DFT results

compound  case  functional  distance between the central Cd and the leaving S [Å]  modulus of the imaginary frequency ω_i [cm-1]  forming Cd–F bond distance [Å]  angle between the forming bond and the leaving-group bond [°]
first TS of the aqueous Cd(OH)(H₂O)₂-SH + HF reaction (Cd-S bond breaking, cluster model of CdS)  3 further explicit waters, etchant at 1 mol/L, a path on which the metal first binds the new group; at this point: Cd-F forms  B3LYP-D4/C-PCM  2.471  66  2.743  99